Simulation summary

LaCo2Al2B [P4/mmm] by AM05 (remark: doubtful: it includes the strain energy of another functional's geometry) => formation enthalpy -0.44 eV per atom
CoCuAl2 [Imm2] by RPA@r²SCAN (remark: doubtful: it includes the strain energy of another functional's geometry) => formation enthalpy -0.28 eV per atom
La2Pd2PNO2 [P4mm] by SevenNet-0 (machine-learned potential) (remark: doubtful: it relaxed to a cell whose proportions differ from the given one's by over 8%) => formation enthalpy -1.58 eV per atom
Zr4RhIn [P4/mmm] by vdW-DF2 => formation enthalpy -0.35 eV per atom
Zr4AuIn3 [P4/mmm] by optB88-vdW => formation enthalpy -0.39 eV per atom
WRuCo2 [I-4m2] by revTPSS (remark: doubtful: it includes the strain energy of another functional's geometry) => formation enthalpy 0.05 eV per atom
TaZnRhAl [F-43m] by hybrid DFT (HSE06) => formation enthalpy -0.43 eV per atom
Na2PbHgCl6 [R3] by DFT-LDA (remark: doubtful: it includes the strain energy of another functional's geometry) => formation enthalpy -1.37 eV per atom
ZnPbAsSb [Cc] by hybrid DFT (HSE06) => formation enthalpy -0.06 eV per atom
Ta4SbC2As [P-6m2] by DFT (PBEsol) => formation enthalpy -0.53 eV per atom
ScAs3Se4Te2 [Cm] by DFT-LDA (remark: doubtful: it includes the strain energy of another functional's geometry) => formation enthalpy -0.40 eV per atom
Ga3Al2Bi3Sb2 [C2] by hybrid DFT (HSE06) => formation enthalpy -0.12 eV per atom